{"formula": "Mg in place of one Al atom in the top plane of the Al(111) surface", "xc": "rev-vdW-DF2", "height of Mg above the clean surface's top atoms [Å]": 0.33, "displacement of Mg from the lattice site [Å]": 0.33, "distance from Mg to the nearest Al [Å]": 2.89, "Bader charge of Mg [e]": 1.33, "largest displacement of a host atom [Å]": 0.04}
{"formula": "Mg substituting for one Co atom at a depth of 2.1 Å in Al/Co-terminated CoAl(110)", "xc": "rev-vdW-DF2", "height of Mg above the clean surface's top atoms [Å]": -1.86, "displacement of Mg from the lattice site [Å]": 0.28, "distance from Mg to the nearest Al [Å]": 2.58, "distance from Mg to the nearest Co [Å]": 2.59, "Bader charge of Mg [e]": 1.46, "largest displacement of a host atom [Å]": 0.39}
{"formula": "magnesium incorporated at one Al lattice site 1.1 Å beneath the Al₃Ta(110) surface (Al-terminated)", "xc": "rev-vdW-DF2", "height of Mg above the clean surface's top atoms [Å]": -1.03, "displacement of Mg from the lattice site [Å]": 0.02, "distance from Mg to the nearest Al [Å]": 2.76, "distance from Mg to the nearest Ta [Å]": 2.79, "Bader charge of Mg [e]": 1.41, "largest displacement of a host atom [Å]": 0.07}
{"formula": "Mg in place of one Al atom in the top plane of the Al/Sc-terminated Al3Sc(111) surface", "xc": "rev-vdW-DF2", "height of Mg above the clean surface's top atoms [Å]": 0.26, "displacement of Mg from the lattice site [Å]": 0.26, "distance from Mg to the nearest Al [Å]": 2.93, "distance from Mg to the nearest Sc [Å]": 2.99, "Bader charge of Mg [e]": 1.15, "largest displacement of a host atom [Å]": 0.08}
{"formula": "Mg in place of one Mo atom 1.1 Å below the Si-terminated tetragonal MoSi2(112) surface", "case": "Mg relaxes off the site", "xc": "rev-vdW-DF2", "height of Mg above the clean surface's top atoms [Å]": -0.14, "displacement of Mg from the lattice site [Å]": 1.07, "distance from Mg to the nearest Si [Å]": 2.65, "Bader charge of Mg [e]": 1.48, "largest displacement of a host atom [Å]": 0.96}
{"formula": "Mg_Ru defect 4.6 Å below the Ru(10-10) surface", "xc": "rev-vdW-DF2", "height of Mg above the clean surface's top atoms [Å]": -4.59, "displacement of Mg from the lattice site [Å]": 0.00, "distance from Mg to the nearest Ru [Å]": 2.69, "Bader charge of Mg [e]": 1.50, "largest displacement of a host atom [Å]": 0.05}